DFT results

| Formula | Case | Functional | Remark | Result |
|---|---|---|---|---|
| transition state of the gas-phase reaction Si(CH3)3(NHSi(CH3)3) + SiH3NHSiH3 → Si(CH3)3(N(SiH3)2) + Si(CH3)3(NH2) | singlet path; second reactant: a molecular model of an imide bridge; surface modeled: silicon nitride | ωB97X-D3(BJ) | - | H-N distance (forming bond) 1.04 Å; H-N Mayer bond order (forming bond) 0.84 |
| free-standing HfO2 slab (parent phase: polar orthorhombic Pca21, orientation: (101), cation layers: 6) | polar axis c, with 3 H2O taken up on each face and 1 × (H⁺ taken off on the positive face and H⁺ added on the negative face) per 36 Å² cell | HSE06 on r²SCAN+rVV10 geometries | not checked against measurements; sensitive to the arrangement of H; the k-mesh can miss a band edge | electron affinity (from the bulk band edge, polarization's positive face) 0.06 eV; electron affinity (from the bulk band edge, polarization's negative face) 0.19 eV |